First-principles data

We ran r²SCAN ΔSCF on r²SCAN+rVV10 geometries on a C atom (bonded to 3 C and Ru; one of 3 alike) of intact adsorbed (2,4-dimethylpentadienyl)(ethylcyclopentadienyl)ruthenium on clean (110) surface of RuAl (θ = 1.00 nm⁻²) (remark: its lab check passed, but had no case like this; partly dissociated, with a bond stretched by over 18%) and found that its binding energy Eb of the carbon 1s level with respect to the Fermi energy after calibration to one experimental line is 284.34 eV.
We ran ωB97M-V/C-PCM//B3LYP-D4 with no outer waters on the reaction [Ti(OH)4(H2O)2] + C8H6O4 ⇌ [Ti(C8H5O4)(OH)3(H2O)2] + H2O in aqueous solution (ligand, in any protonation state: phthalate) (remark: not checked against measurements, and ωB97M-V/SMD's mean absolute error on binding constants is 8.1 log units) and found that its log K at 25 °C is 5.4.
When the pre-reactive complex for the protonolysis reaction SiHCl3 + HN(CH3)2 → SiHCl2N(CH3)2 + HCl in the gas phase (2S+1 = 1) is calculated with r²SCAN-D4//ωB97X-D3(BJ) (remark: not checked against measurements), the enthalpy relative to the separated reactants at 298 K is -28.2 kJ/mol.
We ran r²SCAN+rVV10 on the reaction GeH3Cl(g) → GeH3* + Cl* (dissociative adsorption) at the two atoms of one dimer (bare Si and bare Si) on 2×1-reconstructed Si(001) with all other surface sites terminated by Cl (2.36 nm² supercell) and found that its final-state Ge–Si bond length (new bond) is 2.40 Å and its final-state Cl–Si bond length (new bond) is 2.06 Å.
We ran LAK on r²SCAN geometries on an O atom (bonded to 3 In and 1 Zn; to 3 In without the defect; 3.51 Å from the defect) at interstitial H (charge +1; as a hydroxyl; nearest metals Zn at 2.6 Å, In at 2.7 Å, In at 2.8 Å, Ga at 3.2 Å and Ga at 3.2 Å) in underdense amorphous InGaZnO4 of density 5.53 g/cm³ (remark: such values missed their lab check; a learned potential made the glass; includes a lasting rearrangement of the glass) and found that its ¹⁷O C_Q is 1.85 MHz.
We ran optB88-vdW//rev-vdW-DF2 on the dissociation of adsorbed CH3C(O)NCH2 into adsorbed CH3C(O)NCH and H on Ni(111) (remark: the same calculation in rev-vdW-DF2 missed its lab check) and found that its activation energy from the adsorbed reactant is 0.79 eV and its TS energy vs. gas-phase reactant is -1.39 eV.
When interstitial hydrogen diffusion in hexagonal MoC (space group P-6m2, No. 187) is calculated with RPBE on rescaled r²SCAN geometries (remark: not checked against measurements; the barrier along one axis is at rougher settings; one hop wasn't confirmed by a DFT saddle, so a barrier may be higher), the diffusion barrier along [001] without ZPE correction is 0.41 eV and the diffusion barrier along [001] with r2SCAN zero-point correction is 0.30 eV.
We ran PBEsol ΔSCF on HSE06 geometries on an O atom (bonded to 2 Si at 1.59 to 1.67 Å with an angle of 138°; 3.4 Å from the defect's centre; 0.8 Å into the amorphous SiO2 from the Si0.75Ge0.25/SiO2 interface at the channel's lower face) at a Si dangling bond (backed by two Ge and one Si) (charge -1; 0.3 Å into the Si0.75Ge0.25 from the Si0.75Ge0.25/SiO2 interface at the channel's lower face) in a stack of HfO2/SiO2 on s-Si0.75Ge0.25(001) (pseudomorphic to Si) (remark: atoms' shifts narrowly missed their lab check; one small model of the interface; the alloy is an ordered stand-in) and found that its O 1s core-level shift relative to the same atom in the defect-free structure is -0.41 eV, its O 1s initial-state shift referenced to the same atom without the defect is -0.38 eV and its final-state term of ΔEB(O 1s) relative to the same atom in the defect-free model is -0.03 eV.
We ran rev-vdW-DF2 on MoOBr4/Mo(110) (remark: this method missed its lab check; some starts fell apart, so it may be short-lived) and found that its adsorption energy (negative values indicate binding) is -6.52 eV and its ΔEf [Mo(s), HBr(g), H2O(g), H2(g) reference] is -7.56 eV.
When H-atom loss on electron ionization of gaseous SiHFClBr (products: SiFClBr⁺ + H + 2 e⁻) is calculated with r²SCAN-D4//ωB97X-D3(BJ) (remark: not checked against measurements), the minimum energy thermochemically required for the reaction at 0 K is 11.88 eV.
When cubic C (space group Fd-3m, No. 227) (strained along the (110) plane normal, no lateral cell relaxation) is calculated with r2SCAN meta-GGA, the longitudinal elastic constant CL in the small-strain limit is 1209 GPa.
When the gas-phase reaction AsH2(NCO) → AsH2 + NCO is calculated with a collision-limit estimate on CCSD(T)//PBE0-D3(BJ) (remark: not checked against measurements), the log10 of the upper limit to the high-pressure-limit rate constant (s⁻¹) at 200 °C is -15.9, the log10 of the upper limit to the high-pressure-limit rate constant (s⁻¹) at 300 °C is -10.0 and the log10 of the upper limit to the high-pressure-limit rate constant (s⁻¹) at 400 °C is -5.9.
We ran r2SCAN meta-GGA on substitutional strontium on the gallium site (Sr_Ga) in hexagonal GaN (lowest formation energy configuration for each q) (remark: not checked against measurements) and found that its lowest principal value of the elastic dipole tensor for q = -1, EF = E_VBM (positive = expansive) is 18.7 eV, its middle eigenvalue of the elastic dipole tensor, charge state -1, EF at the valence band maximum (positive for lattice expansion) is 19.3 eV and its largest principal value of the elastic dipole tensor in charge state -1 with the Fermi level at the VBM (positive for lattice expansion) is 19.3 eV.
When an ordered monolayer of the thiol C11H24S (R-SH → RS* + H*, R = undecyl, H* on a surface anion) on adsorbate-free anatase TiO2(101) (coverage 3.45 molecules nm⁻², 2 per surface cell) is calculated with rev-vdW-DF2 (remark: this kind of calculation missed its lab check; such changes were mostly too negative; protons moved, so the layer isn't quite the equation's product), the work function shift ΔΦ on coating (vacuum-level step, excluding band bending) is -1.10 eV.
When SiH3I on Ni-terminated delta-Ni2Si(100) (axes b < a < c) is calculated with RPBE//rev-vdW-DF2 (remark: the same calculation in rev-vdW-DF2 missed its lab check on binding energies), the harmonic Gibbs free energy of adsorption at 10 Pa and 200 °C is -0.15 eV, the harmonic Gibbs free energy of adsorption at 10 Pa and 300 °C is 0.11 eV and the harmonic Gibbs free energy of adsorption at 10 Pa and 400 °C is 0.37 eV.
When the Σ9 (114)[1-10] symmetric tilt grain boundary in bcc W (0 K tensile test normal to the GB at fixed cross section, bicrystal model with 34 sites, 4.5 Å smallest width and 13 Å GB spacing, plane waves up to 450 eV, elongation relative to the clean bicrystal, tension positive) is calculated with r2SCAN meta-GGA (remark: not fully relaxed), the normal stress σn (ε = 14.25%) is 20.6 GPa and the normal stress σn (ε = 15%) is 21.8 GPa.
We ran B3LYP-D4/C-PCM on the second transition state in the aqueous cleavage of the Ga-N bond of Ga(OH)2(H2O)-NHGa(OH)2(H2O) (a cluster model of GaN) by H2O2 (keeping its O-O bond) (3 further explicit waters, etchant at 1 mol/L, a path on which the metal first binds the new group; at this point: Ga-N breaks) and found that its d(Ga–N) for the bond to the leaving group is 2.990 Å and its imaginary frequency (absolute value) is 124 cm^-1.
When the gas-phase dissociative ionization e⁻ + WOBr3 → WOBr2 + Br⁺ + 2 e⁻ is calculated with r²SCAN-D4//ωB97X-D3(BJ) (remark: not checked against measurements; a ground state's spin is unsure), the minimum energy thermochemically required for the reaction at 0 K is 15.17 eV.
When Ga-doped tetragonal (P42/nmc) Hf0.75Zr0.25O2 with Ga on 6.25% of cation sites and compensating vacancies on 1.56% of O sites (zero stress, one Hf23Zr7Ga2O63 special quasirandom structure (SQS)) is calculated with DFT-LDA (remark: the same calculation in r2SCAN+rVV10 missed its lab check; the tetragonal cell is distorted, and is tetragonal only on average; the cell is held, and may deform if free; functionals disagree widely), the ⟨ε^S⟩, static relative permittivity is 31.1, the smallest principal value of εr^S (static) is 20.1, the intermediate principal low-frequency dielectric constant at constant strain, ionic plus electronic is 30.1 and the greatest principal value of the static relative permittivity tensor at zero strain change is 43.0.
When the reaction cyclo[CCCH2CHCHCHCHCH]* → CH2CHCHCHCHCHCC* on Cu(111) is calculated with harmonic transition-state theory on rev-vdW-DF2 (remark: this method missed its lab check on barriers), the log10 k_fwd (s⁻¹) at 200 °C is 5.4, the log10 k_fwd (s⁻¹) at 300 °C is 7.0, the log10 k_fwd (s⁻¹) at 400 °C is 8.0 and the 300 °C reverse rate constant, log10(k/s⁻¹) is 6.8.
When an MFM capacitor at V = 0 (film: Pca21 Hf0.5Zr0.5O2 (001), both electrodes: W (110)) (8 cation planes thick, ordered alloy, bcc W strained to fit the film, abrupt single-domain model, polarization counted from cubic fluorite, with La in place of all the outermost cations and 1/2 O removed for each outermost cation at its top interface) is calculated with LDA on r²SCAN+rVV10 geometries (remark: not checked against measurements; such voltages were far off in lab checks, mostly with the wrong sign), the built-in potential difference at zero D field (electron SBH, top minus bottom) is 0.19 V.
When Zn substituting for B in c-BN (charge state +1, 2 unpaired electrons, free-carrier scattering neglected, defect concentration 1 × 10²⁰ cm⁻³) is calculated with r²SCAN + T-matrix and Boltzmann transport (remark: this method missed its lab check on dopants that give free carriers; leaves out scattering by the defect's spin or reorientation; rough, as its spin state depends on the k-points; sensitive to a small gap between the defect's levels), the average phonon-defect relaxation rate 1/τ at 3 THz, mass mismatch only is 0.52 ns⁻¹, the average phonon-defect relaxation rate 1/τ at 4 THz, mass mismatch only is 2.1 ns⁻¹, the average phonon-defect relaxation rate 1/τ at 6 THz, mass mismatch only is 22 ns⁻¹, the average phonon-defect relaxation rate 1/τ at 8 THz, mass mismatch only is 280 ns⁻¹, the average phonon-defect relaxation rate 1/τ at 12 THz, mass mismatch only is 120 ns⁻¹ and the average phonon-defect relaxation rate 1/τ at 16 THz, mass mismatch only is 65 ns⁻¹.
We ran r2SCAN meta-GGA on an O atom (bonded to 2 In, 1 Ga and 1 Zn; 3.34 Å from the defect) at an O vacancy holding one H (charge +1; as H on metal; the missing O was bonded to 2 Ga and 1 Zn; nearest metals Ga at 1.9 Å, Zn at 1.9 Å, Ga at 2.4 Å, Ga at 2.4 Å and Ga at 3.4 Å) in amorphous In-Ga-Zn oxide (In:Ga:Zn = 2:1:1) (remark: not checked against measurements; a learned potential made the glass; without the cell's charged background, about 0.2 eV higher per unit of positive charge; with the core hole its sign may differ) and found that its O 1s XPS binding energy shift (initial-state approximation) referenced to the mean of all O sites in the defect-free film is 0.30 eV and its ΔEB(O 1s, initial state) with respect to the same site in the defect-free cell is 0.18 eV.
We ran ωB97M-V//PBE0-D3(BJ) on the gas-phase reaction Zr(OtBu)4 + H2S → Zr(OtBu)3(SH) + tBuOH (remark: not checked against measurements) and found that its reaction enthalpy change, ΔH_rxn (298 K) is 39.7 kJ/mol, its ΔG (298 K, 1 bar) is 37 kJ/mol, its ΔG (500 K, 1 bar) is 33 kJ/mol and its ΔG (700 K, 1 bar) is 28 kJ/mol.